Relaxed structures from a DFT study of As on Ga's site at the Ga core of the perfect 60° dislocation in GaP (F-43m)

They can include metastable forms and reference structures, such as a clean host or a free molecule. Learned potentials proposed many of the starting structures, and made any amorphous part.

The host after the guest has left (288 Ga and 288 P atoms), relaxed in r2SCAN:
576
Lattice="18.2202 -18.9769 -0.8794 21.7806 18.9769 0.4988 0 0 15.4207" pbc="T T T"
P 23.85 -0.413 -0.226
P 22.121 -3.563 0.002
Ga 17.618 -2.766 -0.015
Ga 24.336 -2.756 0.006
P 20.067 -6.721 0.145
Ga 22.284 -5.932 0.126
P 15.469 -3.605 0.068
P 19.855 -16.209 0.191
Ga 15.507 -15.416 0.246
Ga 22.144 -15.412 0.191
P 22.3 -13.039 0.218
Ga 24.573 -12.278 0.235
Ga 17.868 -12.248 0.245
P 17.907 -9.887 0.246
P 24.622 -9.88 0.214
Ga 20.123 -9.087 0.204
P 26.88 -6.649 0.19
Ga 15.636 -5.952 0.203
P 29.166 -3.293 0.175
P 15.653 -13.057 0.303
Ga 26.876 -9.074 0.253
Ga 29.132 -5.757 0.254
P 10.66 -0.657 0.265
Ga 13.527 -9.118 0.359
P 13.47 -6.79 0.361
Ga 11.184 -2.926 0.386
P 11.33 -9.894 0.482
Ga 31.622 -2.632 0.469
Ga 9.107 -6.13 0.588
P 38.893 -0.419 0.636
P 6.884 -6.783 0.693
P 9.095 -3.843 0.708
P 32.249 -0.31 0.704
Ga 34.562 0.427 0.666
Ga 4.981 -2.749 0.843
P 35.064 2.761 0.804
Ga 33.122 6.771 0.923
P 5.519 -0.43 1.036
Ga 7.869 0.298 1.045
Ga 1.174 0.423 1.01
Ga 30.907 3.814 0.963
P 30.896 6.109 1.021
P 8.489 2.631 1.107
P 28.749 3.006 1.117
Ga 28.668 9.881 1.123
Ga 10.911 3.318 1.231
P 10.881 5.775 1.212
Ga 26.498 6.808 1.197
P 13.133 9.085 1.233
P 26.462 9.132 1.216
P 24.337 5.951 1.307
Ga 13.125 6.659 1.282
P 19.874 9.08 1.33
Ga 15.388 9.877 1.303
Ga 22.09 9.886 1.306
P 22.146 12.247 1.336
P 15.45 12.271 1.309
Ga 24.362 13.066 1.297
P 15.622 2.729 1.41
Ga 17.836 3.544 1.438
Ga 24.462 3.601 1.365
P 17.694 5.916 1.359
Ga 19.911 6.713 1.356
Ga 17.722 13.036 1.352
P 17.917 15.405 1.412
P 24.533 15.422 1.376
Ga 20.204 16.215 1.42
P 13.863 -0.511 1.496
P 22.314 2.753 1.452
Ga 16.011 0.37 1.593
P 20.526 -0.421 1.678
P 27.161 -0.337 1.701
Ga 22.694 0.406 1.662
P 18.758 -3.571 1.935
Ga 20.944 -2.769 1.9
P 25.573 -3.511 1.977
Ga 14.346 -2.809 1.977
Ga 27.827 -2.655 2.031
Ga 29.073 0.872 1.961
Ga 18.789 -15.405 2.127
Ga 21.195 -12.245 2.146
P 21.244 -9.873 2.133
Ga 23.484 -9.089 2.131
P 16.746 -6.74 2.13
P 23.448 -6.707 2.069
Ga 18.935 -5.931 2.065
Ga 25.684 -5.896 2.094
P 16.543 -16.23 2.161
P 18.954 -13.041 2.165
Ga 14.6 -12.238 2.244
P 27.997 -9.916 2.199
Ga 16.81 -9.092 2.178
P 30.266 -6.614 2.212
P 14.615 -9.899 2.272
Ga 12.372 -6.029 2.305
P 12.255 -3.71 2.292
Ga 10.228 -9.157 2.431
Ga 32.555 -5.884 2.352
P 32.713 -3.496 2.404
P 10.202 -6.852 2.489
Ga 35.062 -2.751 2.465
Ga 5.844 -5.967 2.645
P 35.573 -0.415 2.582
Ga 37.862 0.404 2.572
P 5.931 -3.63 2.746
Ga 8.143 -2.971 2.675
Ga 31.363 0.694 2.675
Ga 34.103 3.646 2.751
P 34.177 5.973 2.83
P 2.206 -0.398 2.932
P 31.9 2.966 2.861
P 8.761 -0.704 2.998
Ga 4.5 0.412 2.962
P 5.012 2.751 2.996
Ga 7.365 3.474 3.03
P 7.466 5.873 3.05
Ga 29.804 6.838 2.972
P 29.774 9.146 3.029
Ga 27.65 3.764 3.066
P 27.609 6.074 3.108
Ga 9.751 6.626 3.119
Ga 12.008 9.925 3.141
P 12.171 2.612 3.196
P 14.303 5.888 3.232
Ga 23.228 6.739 3.238
P 16.519 9.081 3.239
P 23.185 9.093 3.226
Ga 25.378 9.913 3.159
P 25.413 12.253 3.208
Ga 12.618 0.24 3.314
P 25.572 2.806 3.298
Ga 14.407 3.496 3.298
P 21.038 5.923 3.288
Ga 16.541 6.697 3.274
Ga 18.759 9.869 3.258
P 18.824 12.24 3.276
Ga 21.065 13.043 3.273
P 21.26 15.406 3.338
Ga 23.508 16.24 3.318
P 19.001 2.75 3.39
Ga 21.187 3.562 3.365
P 17.193 -0.425 3.567
P 23.85 -0.413 3.629
Ga 19.366 0.395 3.566
Ga 25.981 0.481 3.583
Ga 17.618 -2.766 3.841
P 15.469 -3.605 3.923
P 22.121 -3.563 3.857
Ga 24.336 -2.756 3.861
P 19.855 -16.209 4.047
Ga 22.144 -15.412 4.046
P 20.067 -6.721 4
P 26.88 -6.649 4.045
Ga 22.284 -5.932 3.981
P 29.165 -3.293 4.031
Ga 15.507 -15.416 4.101
P 22.3 -13.039 4.073
Ga 24.573 -12.278 4.091
Ga 17.868 -12.248 4.1
P 17.907 -9.887 4.101
P 24.622 -9.88 4.069
Ga 20.123 -9.087 4.059
Ga 26.876 -9.074 4.108
Ga 15.636 -5.952 4.058
Ga 29.132 -5.758 4.109
P 10.66 -0.657 4.12
P 15.652 -13.057 4.158
Ga 13.527 -9.118 4.214
P 13.47 -6.79 4.216
Ga 11.184 -2.926 4.241
P 11.33 -9.894 4.337
Ga 31.621 -2.633 4.324
Ga 9.107 -6.13 4.443
P 6.884 -6.783 4.548
P 38.893 -0.419 4.491
Ga 34.562 0.427 4.521
P 9.095 -3.843 4.563
P 32.248 -0.311 4.559
Ga 4.981 -2.749 4.698
P 35.064 2.761 4.66
Ga 30.907 3.814 4.819
Ga 33.122 6.771 4.778
P 5.519 -0.43 4.892
Ga 7.868 0.298 4.9
Ga 1.175 0.423 4.866
P 30.896 6.109 4.876
P 8.489 2.631 4.963
P 28.749 3.007 4.973
Ga 28.668 9.881 4.978
Ga 10.911 3.318 5.086
P 10.881 5.775 5.067
Ga 13.125 6.659 5.137
Ga 26.498 6.808 5.052
P 13.133 9.085 5.088
P 26.462 9.132 5.071
Ga 24.462 3.601 5.22
P 17.694 5.916 5.214
P 24.337 5.951 5.162
Ga 19.911 6.713 5.211
P 19.874 9.08 5.186
Ga 15.388 9.877 5.159
Ga 22.09 9.886 5.162
P 22.146 12.247 5.191
P 15.45 12.271 5.164
Ga 17.722 13.036 5.207
Ga 24.362 13.066 5.152
P 24.533 15.422 5.231
P 15.622 2.729 5.265
P 22.314 2.753 5.307
Ga 17.836 3.544 5.294
P 17.917 15.405 5.267
Ga 20.204 16.215 5.275
P 13.863 -0.511 5.351
Ga 16.011 0.37 5.448
P 20.526 -0.421 5.533
Ga 22.694 0.406 5.517
P 27.161 -0.337 5.557
P 18.758 -3.571 5.79
P 25.573 -3.511 5.832
Ga 14.346 -2.809 5.832
Ga 20.944 -2.769 5.755
Ga 29.072 0.872 5.816
P 23.448 -6.707 5.924
Ga 18.935 -5.931 5.92
Ga 25.684 -5.896 5.949
Ga 27.827 -2.655 5.886
P 16.542 -16.23 6.016
Ga 18.789 -15.405 5.982
P 18.954 -13.041 6.021
Ga 21.195 -12.245 6.001
P 21.244 -9.873 5.989
Ga 16.81 -9.092 6.033
Ga 23.484 -9.089 5.986
P 16.746 -6.74 5.986
Ga 14.6 -12.238 6.099
P 14.615 -9.899 6.128
P 27.997 -9.916 6.054
P 30.266 -6.614 6.067
P 12.255 -3.71 6.147
Ga 12.372 -6.029 6.16
Ga 32.555 -5.884 6.207
Ga 10.228 -9.157 6.287
P 10.202 -6.852 6.344
P 32.713 -3.496 6.259
Ga 35.062 -2.751 6.321
P 35.573 -0.415 6.437
Ga 37.862 0.404 6.427
Ga 5.844 -5.968 6.5
Ga 8.143 -2.971 6.531
Ga 31.363 0.694 6.529
P 5.931 -3.63 6.601
Ga 34.102 3.646 6.606
P 31.9 2.966 6.716
P 34.176 5.973 6.685
P 2.206 -0.398 6.788
Ga 4.5 0.412 6.817
Ga 29.805 6.839 6.827
P 8.761 -0.704 6.853
P 5.012 2.751 6.851
Ga 7.365 3.474 6.885
Ga 27.65 3.764 6.921
P 7.466 5.873 6.905
P 29.774 9.146 6.884
P 27.609 6.074 6.963
Ga 9.751 6.626 6.974
Ga 12.008 9.925 6.996
Ga 25.378 9.912 7.014
P 12.171 2.611 7.051
P 14.303 5.888 7.087
P 21.038 5.923 7.143
Ga 16.541 6.697 7.129
Ga 23.228 6.739 7.094
P 16.519 9.081 7.094
P 23.185 9.093 7.082
Ga 18.759 9.869 7.113
P 18.824 12.24 7.132
P 25.413 12.253 7.064
Ga 21.065 13.043 7.128
Ga 12.618 0.24 7.169
P 19.001 2.75 7.245
P 25.572 2.806 7.153
Ga 14.407 3.496 7.153
Ga 21.187 3.562 7.22
P 21.26 15.406 7.193
Ga 23.508 16.24 7.174
P 17.193 -0.425 7.422
Ga 19.366 0.395 7.421
Ga 25.98 0.481 7.439
P 23.85 -0.413 7.485
P 22.12 -3.564 7.712
Ga 17.618 -2.766 7.696
Ga 24.336 -2.756 7.716
Ga 22.284 -5.932 7.836
P 15.469 -3.605 7.779
P 19.855 -16.209 7.902
Ga 22.144 -15.412 7.901
P 22.3 -13.039 7.928
Ga 24.573 -12.278 7.946
P 24.622 -9.88 7.924
Ga 20.123 -9.087 7.914
P 20.067 -6.721 7.855
P 26.88 -6.649 7.9
Ga 15.636 -5.952 7.913
P 29.166 -3.293 7.886
Ga 15.507 -15.416 7.956
P 15.652 -13.057 8.013
Ga 17.868 -12.248 7.955
P 17.907 -9.887 7.956
Ga 26.876 -9.074 7.963
Ga 29.132 -5.757 7.964
P 10.66 -0.657 7.976
Ga 13.527 -9.118 8.07
P 13.47 -6.79 8.071
Ga 11.184 -2.926 8.097
P 11.33 -9.894 8.192
Ga 31.622 -2.632 8.18
Ga 9.107 -6.13 8.298
P 38.893 -0.419 8.346
P 6.884 -6.783 8.403
P 9.095 -3.843 8.418
P 32.248 -0.31 8.415
Ga 34.561 0.427 8.376
P 35.064 2.761 8.515
Ga 4.981 -2.749 8.554
Ga 33.122 6.771 8.633
P 5.52 -0.43 8.747
Ga 1.174 0.423 8.721
Ga 30.907 3.814 8.674
P 30.896 6.109 8.732
Ga 7.869 0.298 8.755
P 8.49 2.631 8.818
P 28.749 3.006 8.828
Ga 28.668 9.881 8.834
Ga 10.911 3.318 8.941
P 10.881 5.775 8.922
Ga 26.498 6.808 8.907
P 13.132 9.085 8.943
P 26.462 9.132 8.926
P 24.337 5.951 9.017
Ga 13.125 6.659 8.992
P 19.874 9.08 9.041
Ga 15.388 9.877 9.014
Ga 22.09 9.886 9.017
P 22.146 12.247 9.046
P 15.45 12.271 9.02
Ga 24.362 13.066 9.007
P 15.622 2.729 9.121
Ga 17.836 3.544 9.149
Ga 24.462 3.601 9.075
P 17.694 5.916 9.069
Ga 19.911 6.713 9.066
Ga 17.722 13.036 9.062
P 17.917 15.405 9.123
P 24.533 15.422 9.086
Ga 20.204 16.215 9.13
P 13.863 -0.511 9.207
P 22.314 2.753 9.162
Ga 16.011 0.37 9.303
P 20.526 -0.421 9.388
P 27.161 -0.338 9.412
Ga 22.694 0.406 9.372
P 18.758 -3.571 9.645
Ga 20.944 -2.769 9.61
P 25.573 -3.511 9.687
Ga 14.346 -2.809 9.687
Ga 27.827 -2.655 9.741
Ga 29.072 0.872 9.672
Ga 18.789 -15.405 9.837
P 21.244 -9.873 9.844
Ga 23.484 -9.089 9.841
P 16.746 -6.74 9.841
P 23.448 -6.707 9.779
Ga 18.935 -5.931 9.775
Ga 25.684 -5.896 9.804
P 16.542 -16.23 9.871
P 18.954 -13.041 9.876
Ga 21.195 -12.245 9.856
P 27.997 -9.916 9.909
Ga 16.81 -9.092 9.888
P 30.266 -6.614 9.922
Ga 14.6 -12.238 9.955
P 14.615 -9.899 9.983
Ga 12.372 -6.029 10.015
P 12.255 -3.71 10.002
Ga 10.228 -9.157 10.142
Ga 32.555 -5.884 10.062
P 32.713 -3.495 10.114
P 10.202 -6.852 10.2
Ga 35.062 -2.751 10.176
P 35.573 -0.415 10.293
Ga 37.862 0.405 10.282
Ga 5.844 -5.968 10.355
Ga 8.143 -2.971 10.386
Ga 31.363 0.694 10.385
P 5.931 -3.63 10.456
Ga 34.103 3.646 10.461
P 34.177 5.973 10.54
P 2.206 -0.398 10.643
P 31.9 2.966 10.571
P 8.761 -0.704 10.708
Ga 4.5 0.412 10.672
P 5.012 2.751 10.706
Ga 7.365 3.474 10.74
Ga 29.804 6.838 10.682
P 29.774 9.146 10.739
Ga 27.65 3.764 10.777
P 7.466 5.873 10.76
P 27.609 6.074 10.818
Ga 9.751 6.626 10.83
P 12.171 2.612 10.906
P 14.303 5.888 10.942
Ga 23.228 6.739 10.949
P 16.519 9.08 10.95
P 23.185 9.093 10.937
Ga 12.008 9.925 10.851
Ga 25.378 9.913 10.87
P 25.413 12.253 10.919
Ga 12.618 0.24 11.024
P 25.572 2.806 11.008
Ga 14.407 3.496 11.009
P 21.038 5.923 10.998
Ga 16.541 6.697 10.984
Ga 18.759 9.869 10.969
P 18.824 12.24 10.987
Ga 21.065 13.043 10.983
P 21.26 15.406 11.048
Ga 23.508 16.24 11.029
P 19.001 2.75 11.1
Ga 21.187 3.562 11.075
P 17.193 -0.425 11.277
P 23.85 -0.413 11.34
Ga 19.366 0.395 11.277
Ga 25.98 0.481 11.294
P 15.469 -3.605 11.634
P 22.121 -3.563 11.567
Ga 17.618 -2.766 11.551
Ga 24.336 -2.756 11.571
P 20.067 -6.721 11.711
Ga 22.284 -5.932 11.691
P 29.165 -3.293 11.741
P 19.855 -16.209 11.757
Ga 15.507 -15.416 11.811
Ga 22.144 -15.412 11.756
P 22.3 -13.039 11.784
Ga 24.573 -12.278 11.801
Ga 17.868 -12.248 11.81
P 17.907 -9.887 11.811
P 24.622 -9.88 11.779
Ga 20.123 -9.087 11.769
Ga 26.876 -9.074 11.818
P 26.88 -6.649 11.756
Ga 15.636 -5.952 11.768
Ga 29.132 -5.758 11.82
P 10.66 -0.657 11.831
P 15.652 -13.057 11.868
Ga 13.527 -9.118 11.925
P 13.47 -6.79 11.926
P 11.33 -9.894 12.047
Ga 11.184 -2.926 11.952
Ga 31.621 -2.633 12.035
Ga 9.107 -6.13 12.154
P 38.893 -0.419 12.201
Ga 34.561 0.427 12.231
P 6.884 -6.783 12.259
P 9.095 -3.843 12.274
P 32.248 -0.311 12.27
Ga 4.981 -2.749 12.409
P 35.064 2.761 12.37
Ga 30.907 3.814 12.529
Ga 33.122 6.771 12.488
P 5.519 -0.43 12.602
Ga 7.869 0.298 12.61
Ga 1.175 0.423 12.576
P 30.896 6.109 12.587
P 8.489 2.631 12.673
P 28.749 3.007 12.683
Ga 28.668 9.881 12.689
Ga 10.911 3.318 12.796
P 10.881 5.775 12.777
Ga 13.125 6.659 12.848
Ga 26.498 6.808 12.762
P 13.133 9.085 12.798
P 26.462 9.132 12.781
Ga 24.462 3.601 12.93
P 17.694 5.916 12.924
P 24.337 5.951 12.872
Ga 19.911 6.713 12.921
P 19.874 9.08 12.896
Ga 15.388 9.877 12.869
Ga 22.09 9.886 12.872
P 22.146 12.247 12.901
P 15.45 12.271 12.875
Ga 17.722 13.036 12.917
Ga 24.362 13.066 12.863
P 24.533 15.422 12.941
P 15.622 2.729 12.976
P 22.314 2.753 13.017
Ga 17.836 3.544 13.004
P 17.917 15.405 12.978
Ga 20.204 16.215 12.985
P 13.863 -0.511 13.062
P 20.526 -0.421 13.243
Ga 16.011 0.37 13.158
Ga 22.694 0.406 13.227
P 27.161 -0.337 13.267
P 18.758 -3.571 13.5
P 25.573 -3.511 13.542
Ga 14.346 -2.809 13.543
Ga 20.944 -2.768 13.465
Ga 29.072 0.872 13.526
P 23.448 -6.706 13.634
Ga 18.935 -5.931 13.63
Ga 27.827 -2.654 13.597
P 16.542 -16.23 13.726
Ga 18.789 -15.405 13.692
P 18.954 -13.041 13.731
Ga 21.195 -12.245 13.712
P 21.244 -9.873 13.699
Ga 16.81 -9.092 13.743
Ga 23.484 -9.089 13.697
P 16.746 -6.74 13.696
Ga 25.684 -5.896 13.659
Ga 14.6 -12.238 13.81
P 14.615 -9.899 13.838
P 27.997 -9.916 13.764
P 30.266 -6.614 13.777
Ga 12.372 -6.029 13.87
Ga 32.555 -5.884 13.917
P 12.255 -3.71 13.857
Ga 10.228 -9.156 13.997
P 32.713 -3.496 13.969
Ga 35.062 -2.751 14.031
P 10.202 -6.852 14.055
P 35.574 -0.415 14.147
Ga 37.862 0.404 14.137
Ga 5.844 -5.968 14.21
Ga 8.143 -2.971 14.241
Ga 31.363 0.694 14.24
P 5.931 -3.63 14.311
Ga 34.103 3.646 14.317
P 31.9 2.966 14.426
P 34.176 5.973 14.395
P 2.206 -0.398 14.498
Ga 4.5 0.412 14.527
Ga 29.805 6.839 14.537
P 8.761 -0.704 14.563
P 5.012 2.751 14.561
Ga 7.365 3.474 14.595
Ga 27.65 3.764 14.631
P 7.466 5.873 14.615
P 29.774 9.146 14.594
P 27.609 6.074 14.673
Ga 9.751 6.626 14.685
Ga 12.008 9.925 14.706
Ga 25.378 9.913 14.725
P 12.171 2.612 14.762
P 14.303 5.888 14.797
Ga 16.541 6.697 14.839
Ga 23.228 6.739 14.804
P 16.519 9.081 14.805
P 23.185 9.093 14.792
Ga 18.759 9.869 14.824
P 18.824 12.24 14.842
P 25.413 12.253 14.774
Ga 21.065 13.043 14.839
Ga 12.618 0.24 14.88
P 25.572 2.806 14.863
Ga 14.407 3.496 14.864
Ga 21.187 3.562 14.93
P 21.038 5.923 14.853
P 21.26 15.406 14.903
Ga 23.508 16.24 14.884
P 19.001 2.75 14.955
P 17.193 -0.425 15.133
Ga 19.366 0.395 15.132
Ga 25.98 0.481 15.149
